Computed values

| Compound | Space group | System | Functional | Remark | Result |
|---|---|---|---|---|---|
| Ca₃Mg₂In₃(100) surface | #71 | film thickness 11.7 Å | r²SCAN+D3(BJ)+SOC | - | calculated bandgap 0.00 eV |
| CuAu₃Li₁₆ | #87 | - | MACE-MPA-0 (machine-learned potential) | - | incompressibility 26 GPa |
| FrPtF₆ | #166 | substitutional Ag impurity at the Pt site (Ag_Pt), 1/4 substitution | mBEEF | doubtful: it includes the strain energy of another functional's geometry | substitution energy E_sub 2.89 eV |
| CaCu₂Zn₃ | #191 | - | DFT (PBEsol) | - | density of electronic states g(E) within roughly 0.4 eV on either side of the Fermi level 0.450 states/eV per atom |